Calculated properties

C$_{4}$H$_{6}$O$_{3}$ in No. 14 / r2SCAN+rVV10 / avg. Bader charge (C) 0.51 e / avg. Bader charge (H) 0.27 e / avg. Bader charge (O) -1.23 e
Ra$_{4}$GdIr$_{3}$O$_{12}$ in No. 166, 193Ir Mössbauer spectrum / DFT (r2SCAN) / average isomer shift relative to Ir metal -0.60 mm/s
Pm$_{5}$Re$_{2}$O$_{12}$ in No. 12 / DFT (r2SCAN) / electron effective mass along b 4.4 mₑ / electron effective mass along a 7.9 mₑ
YPt2Ga2 in P4/nmm / DFT (r2SCAN) / electron occupation of the 4p subshell per gallium atom 2.3 / Ga 4p-band center vs. E$_{F}$ (occupied states) -3.61 eV
ordered WSe$_{0.5}$S$_{1.5}$ in No. 6 / hybrid DFT (HSE06) / computed electronic band gap 1.53 eV
pyrite-type Ir$_{3}$Te$_{8}$ in No. 148 / r2SCAN+rVV10 / computed electronic band gap 0.00 eV
ScZrTiIn in No. 129 / DFT (r2SCAN) / magnitude of the Zr quadrupole coupling constant 10.1 MHz / max. NQR freq. (Zr) 3.01 MHz / Ti-site V$_{zz}$ 0.56 ×10²¹ V/m² / asymmetry parameter of the electric field gradient at Ti 0.31 / magnitude of the Ti quadrupole coupling constant 3.35 MHz / max. NQR freq. (Ti) 0.710 MHz
La$_{8}$Ag$_{2}$Sn in No. 12 / DFT (r2SCAN) / Ag-site V$_{zz}$ 4.72 ×10²¹ V/m² / asymmetry parameter of the electric field gradient at Ag 0.78 / Sn-site V$_{zz}$ -6.91 ×10²¹ V/m² / asymmetry parameter of the electric field gradient at Sn 0.08